DFT results

compound & symmetry & case & method & result \\
\hline
Y$_{3}$CuGeSe$_{7}$ & P6$_{3}$ & evaluated at temperature T = 300 K & DFT (r2SCAN) & frequency ω at which the normalized cumulative κ$_{L}$ of 100 nm grains reaches 50% 39 cm^-1; frequency ω at which the normalized cumulative κ$_{L}$ of 100 nm grains reaches 90% 119 cm^-1 \\
Ba$_{3}$MgGeN$_{4}$ & Pnna & - & DFT (r2SCAN) & electronic contribution to the dielectric constant 6.10; ε$_{0}$ − ε$_{∞}$ 16.2; RI 2.47; Δn 0.048; reflectance R (hν < E$_{g}$) 0.179; electronic polarisability 25.0 Å³ per formula unit \\
rhombohedral antimony tritelluride & R$\bar{3}$m & Te 3d5/2 level & hybrid DFT (HSE06) & E$_{B}$ referred to the valence-band maximum (VBM) 569.46 eV \\
tetragonal lanthanum oxide chloride & - & - & DFT (r2SCAN) & centroid of the La-projected phonon DOS 136 cm^-1; centroid of the O-projected phonon DOS 375 cm^-1; centroid of the Cl-projected phonon DOS 154 cm^-1 \\
LiGaRh$_{4}$O$_{8}$ & F$\bar{4}$3m & - & DFT (r2SCAN) & maximum polar-mode LO frequency ω$_{LO}$ 637 cm^-1 \\
RbGaH$_{2}$ & Pnma & - & DFT (r2SCAN) & centroid of the Rb-projected phonon DOS 70 cm^-1; centroid of the Ga-projected phonon DOS 151 cm^-1; centroid of the H-projected phonon DOS 915 cm^-1 \\
Pd$_{9}$Si$_{2}$ & Pnma & evaluated at temperature T = 300 K & DFT (r2SCAN) & 100 × F$_{cubic}$/F$_{harmonic}$ at classical thermal displacements 20; four-phonon share of heat-carrying phonon scattering in per cent 8; coherence contribution to lattice thermal conductivity in percent 34 \\
orthorhombic AgTaO3 & Cmcm & holes & HSE06+SOC & maximum S²σ/τ at room temperature 26 ×10¹⁰ W/(m K² s); maximum S²σ/τ at 600 K 35 ×10¹⁰ W/(m K² s); maximum S²σ/τ at 900 K 34 ×10¹⁰ W/(m K² s) \\